dissociation of adsorbed MoO<sub>2</sub>Br into adsorbed MoOBr and O on Mo(111) / r2SCAN+rVV10//rev-vdW-DF2 (remark: this method puts whole depositions too far uphill) / ΔE<sub>r</sub> (each adsorbed species calculated separately) 0.39 eV
NH<sub>3</sub> + I → NH<sub>2</sub> + HI reaction with all species adsorbed on Ru(0001) / r2SCAN+rVV10//rev-vdW-DF2 (remark: not checked against measurements) / ΔE<sub>r</sub> (each adsorbed species calculated separately) 2.41 eV
reaction Ru(EtCp)* → Ru(cyclo[C(CHCH3)CHCHCHCH])* + H* on Al-terminated RuAl(100) / rev-vdW-DF2 (remark: this method puts whole depositions too far uphill) / ΔE<sub>r</sub> (each adsorbed species calculated separately) 0.64 eV
dissociation of adsorbed CHNH into adsorbed CNH and H on Rh(111) / rev-vdW-DF2 (remark: not checked against measurements) / ΔE<sub>r</sub> (each adsorbed species calculated separately) 0.01 eV
F-covered Au(111) (7.7 F atoms per nm² on the terrace), etch step *AuF + *F → AuF2(g) (the Au is an adatom, and takes F from the terrace), 1.16 nm² cell / r2SCAN+rVV10 (remark: not checked against measurements; the initial surface has a lower form) / ΔE<sub>r</sub> for forming the adsorbed products, before they desorb -1.13 eV / energy of reaction forming the adsorbed product, lowest-energy structure found -1.20 eV
surface reaction Al(C<sub>2</sub>H<sub>5</sub>)<sub>2</sub>I_ads → Al(C<sub>2</sub>H<sub>5</sub>)I_ads + C<sub>2</sub>H<sub>5</sub>_ads on Al<sub>3</sub>Ta(110), Al termination / optB88-vdW//rev-vdW-DF2 (remark: this method puts whole depositions too far uphill) / ΔE<sub>r</sub> (each adsorbed species calculated separately) 0.18 eV
CH<sub>3</sub>NHCH_ad → CH<sub>3</sub>NHC_ad + H_ad on δ-Ni<sub>2</sub>Si (100) (Ni-terminated, axes b < a < c) / r2SCAN+rVV10//rev-vdW-DF2 (remark: not checked against measurements) / ΔE<sub>r</sub> (each adsorbed species calculated separately) 0.30 eV
F-terminated amorphous SiO<sub>2</sub> (4.1 F nm⁻²), reaction MoCl5 → MoCl4* + Cl* (opening one of the surface's Si-O bonds), 1.45 nm² cell / rev-vdW-DF2//r2SCAN+rVV10 (remark: not checked against measurements; one patch of a glass that a learned potential made; the slab has a lower form) / ΔE<sub>rxn</sub> (separated reactants → adsorbed products) -0.38 eV
a-WO<sub>3</sub> surface (4.1 OH nm⁻²) representing the native oxide of tungsten, reaction RuCpEt(CO)2 → Ru(C5H5)(CO)2* + Et* (RuCpEt(CO)2 = dicarbonyl(cyclopentadienyl)(ethyl)ruthenium), 1.46 nm² cell / ωB97M-V//r2SCAN+rVV10 (remark: not checked against measurements; one patch of a glass that a learned potential made) / ΔE<sub>rxn</sub> (separated reactants → adsorbed products) -0.21 eV
bare tungsten(110), reaction C3H9Si* + H2O → C3H10OSi + H* at a full inhibitor layer of chlorotrimethylsilane (bound by SiMe3Cl → SiC3H9* + Cl*; 2.0 per nm²), 1.48 nm² cell / rev-vdW-DF2//r2SCAN+rVV10 (remark: r2SCAN+rVV10 missed its lab check on layers' densities and losses) / ΔE<sub>rxn</sub> (separated reactants → adsorbed products) -1.31 eV / overall reaction energy, separated reactants to separated products -0.26 eV / energy required to desorb the gaseous product 1.05 eV
cyclo[CH<sub>2</sub>CH<sub>2</sub>CHCHCH<sub>2</sub>CHCHCH]* → cyclo[CH<sub>2</sub>CHCHCH<sub>2</sub>CHCHCHCH]* + H* on Cu(111) / r2SCAN+rVV10//rev-vdW-DF2 (remark: not checked against measurements) / ΔE<sub>r</sub> (each adsorbed species calculated separately) 0.09 eV
the reaction CH3CH2CH2CH3* → CH3CH2CH2CH2* + H* on Si-terminated Mo3Si(110) / rev-vdW-DF2 (remark: not checked against measurements) / ΔE<sub>r</sub> (each adsorbed species calculated separately) 0.12 eV
amidinate ligand transfer to the Al/Ir-terminated IrAl(110) surface (AlH(Me-amd)* → AlH* + Me-amd*), Me-amd: N,N'-dimethylacetamidinate / r2SCAN+rVV10//rev-vdW-DF2 (remark: this method puts whole depositions too far uphill; a bond is so stretched that an adsorbate may be little more than its pieces) / ΔE<sub>r</sub> (each adsorbed species calculated separately) 1.06 eV
decomposition of surface-bound CH<sub>3</sub>CHO to CH<sub>3</sub>CO* and H* on Ru/Si-terminated CsCl-type RuSi (110) / RPBE//rev-vdW-DF2 (remark: not checked against measurements) / ΔE<sub>r</sub> (each adsorbed species calculated separately) -0.10 eV
reaction HiPr-amd* → iPr-amd* + H* on Al/Co-terminated CoAl(110), HiPr-amd: N,N'-diisopropylacetamidine, iPr-amd: N,N'-diisopropylacetamidinate / RPBE//rev-vdW-DF2 (remark: not checked against measurements; the program warned about an electronic state) / ΔE<sub>r</sub> (each adsorbed species calculated separately) -0.42 eV
otherwise clean GaN(10-10) surface, reaction NH2* + H* → NH* + H2(g) (elimination from an adsorbed fragment; the group's H leaves with the other site's H, and its N atom bonds to that site) at two bonded surface atoms (Ga-NH2 and N-H), 1.32 nm² cell / HSE06-D3(BJ)//r2SCAN+rVV10 (remark: not checked against measurements) / E<sub>rxn</sub> to fully separated products 3.98 eV
cleavage of chlorine from surface-bound Ti(CH<sub>3</sub>)Cl<sub>2</sub>, with Ti(CH<sub>3</sub>)Cl and Cl both staying adsorbed, on C54-TiSi<sub>2</sub>(111) terminated by silicon / optB88-vdW//rev-vdW-DF2 (remark: this method puts whole depositions too far uphill; a pose that displaces a surface atom is lower) / ΔE<sub>r</sub> (each adsorbed species calculated separately) 0.04 eV
β-Si3N4(0001) with 6.0 OH and 6.0 NH per nm², reaction O-[C3H9Si]* + Hf(NMe2)4 → O-Hf(NMe2)3* + [C3H9Si]NMe2 (Hf(NMe2)4 = tetrakis(dimethylamido)hafnium) at a full inhibitor layer of (dimethylamino)trimethylsilane (bound by SiMe3(NMe2) + H* → SiC3H9* + C2H7N; 2.0 per nm²), 1.50 nm² cell / r2SCAN+rVV10 (remark: not checked against measurements; the slab has a lower form) / ΔE<sub>rxn</sub> (separated reactants → adsorbed products) 1.01 eV / overall reaction energy, separated reactants to separated products -0.72 eV
surface reaction Mo(NH<sub>2</sub>)Br<sub>2</sub>(ads) + H(ads) → Mo(NH<sub>2</sub>)Br(ads) + HBr(ads) on Mo/N-terminated β-Mo<sub>2</sub>N(001) / RPBE//rev-vdW-DF2 (remark: this method puts whole depositions too far uphill; the program warned about an electronic state) / ΔE<sub>r</sub> (each adsorbed species calculated separately) 1.28 eV
the reaction SiH2Cl* → SiHCl* + H* on Si-terminated tetragonal WSi2(112) / r2SCAN+rVV10//rev-vdW-DF2 (remark: not checked against measurements) / ΔE<sub>r</sub> (each adsorbed species calculated separately) -0.52 eV
hydrogenated amorphous silicon nitride (a-SiN:H, 20 at.% H, Si<sub>44</sub>N<sub>62</sub>H<sub>26</sub> supercell), reaction Si-H + CH3OH → Si-OCH3 + H2 of one molecule with one Si-H bond, at one 1.47 Å bond picked as typical, with the attacked Si bonded to H at 1.47, N at 1.69, N at 1.70 and N at 1.71 Å, and the leaving H to 1 Si / r2SCAN+rVV10 (remark: this method missed its lab check on reaction energies; the glass is a bond-switching model) / net reaction energy (zero at infinitely separated molecule and glass, byproduct evolved as free gas, exothermic negative) -0.50 eV
Si(001)-(2×1), bare except at the reaction site, reaction H* + H* → H2(g) (recombinative desorption) at facing atoms of two dimer rows (Ge-H and Ge-H), 2.36 nm² cell / r2SCAN+rVV10 (remark: not checked against measurements; a bare dimer is flat rather than buckled in some state; a state with two lone dangling bonds may have a lower, spin-polarized form) / E<sub>rxn</sub> to fully separated products 1.16 eV / reaction energy, final state = products on the surface before desorption 1.61 eV
SiCl<sub>2</sub>OH(a) → SiCl<sub>2</sub>(a) + OH(a) at the Si-terminated MoSi<sub>2</sub>(112) surface, tetragonal polymorph / optB88-vdW//rev-vdW-DF2 (remark: not checked against measurements) / ΔE<sub>r</sub> (each adsorbed species calculated separately) -0.17 eV
amorphous HfO<sub>2</sub> with 6.7 OH/nm², reaction C5H13O3Si* + H* → C5H14O3Si at a full inhibitor layer of trimethoxy(propyl)silane (bound by Si(nPr)(OMe)3 + H* → SiC5H13O2* + CH4O; 2.5 per nm²), 1.19 nm² cell / rev-vdW-DF2//r2SCAN+rVV10 (remark: r2SCAN+rVV10 missed its lab check on layers' densities and losses; one patch of a glass that a learned potential made) / reaction energy to the adsorbed products 0.99 eV / E<sub>rxn</sub>, separated final state 1.91 eV / energy required to desorb the gaseous product 0.92 eV
clean In<sub>0.5</sub>Ga<sub>0.5</sub>As(110), etch step *InF2 + HF(g) → *InF2-F + H (on 1 As) (HF splitting its H-F bond; once the site has reacted with 2 HF), 1.46 nm² cell / r2SCAN+rVV10 (remark: not checked against measurements; the alloy is an ordered stand-in) / energy of the product relative to the separated reactants -0.80 eV
the reaction C2H5* → C2H4* + H* on Si-terminated MnP-type RhSi(011) (axes b < a < c) / optB88-vdW//rev-vdW-DF2 (remark: not checked against measurements) / ΔE<sub>r</sub> (each adsorbed species calculated separately) 0.55 eV
cyclo[C(CH<sub>3</sub>)N(CH<sub>3</sub>)SiHN(CH<sub>3</sub>)]* → cyclo[C(CH<sub>3</sub>)N(CH<sub>3</sub>)SiN(CH<sub>3</sub>)]* + H* on Co(0001) / RPBE//rev-vdW-DF2 (remark: not checked against measurements) / ΔE<sub>r</sub> (each adsorbed species calculated separately) -0.10 eV
clean Si(001)-2x1 with its in-plane lattice constant changed by +3.0%, reaction 2 As (top layer) → As2(g) + a dimer vacancy (desorption of a group V dimer) at the two atoms of one dimer (bare As and bare As), 2.51 nm² cell / HSE06-D3(BJ)//r2SCAN+rVV10 (remark: not checked against measurements) / E<sub>rxn</sub> to fully separated products 5.66 eV
the reaction cyclo[CH(SiI2)CHCHCHCH]* → (Cp)* + SiI2* on Ni/Si-terminated NiSi(111) / r2SCAN+rVV10//rev-vdW-DF2 (remark: not checked against measurements; the surface itself rearranges; a bond is so stretched that an adsorbate may be little more than its pieces) / ΔE<sub>r</sub> (each adsorbed species calculated separately) -0.63 eV
cyclo[CCCH<sub>2</sub>CH<sub>2</sub>CCH(O)CH<sub>2</sub>CH<sub>2</sub>]* + O* → cyclo[CCCH<sub>2</sub>CH<sub>2</sub>CH(O)CCHCH<sub>2</sub>]* + OH* on Ir(211) / RPBE//rev-vdW-DF2 (remark: not checked against measurements) / ΔE<sub>r</sub> (each adsorbed species calculated separately) -0.28 eV
the reaction CH3CCH* → CH3CC* + H* on Si-terminated NbSi2(10-12) / RPBE//rev-vdW-DF2 (remark: not checked against measurements) / ΔE<sub>r</sub> (each adsorbed species calculated separately) 0.04 eV
otherwise bare Si(001)-(2×1) with one C atom immediately beneath the site, reaction Cl* + H* → HCl(g) (recombinative desorption) at neighbouring atoms of two dimers in one row (Si-Cl and Si-H), 2.36 nm² cell / HSE06-D3(BJ)//r2SCAN+rVV10 (remark: not checked against measurements; a bare dimer is flat rather than buckled in some state; a state with two lone dangling bonds may have a lower, spin-polarized form) / E<sub>rxn</sub> to fully separated products 3.12 eV / reaction energy, final state = products on the surface before desorption 2.75 eV / energy of desorption of the gaseous product 0.36 eV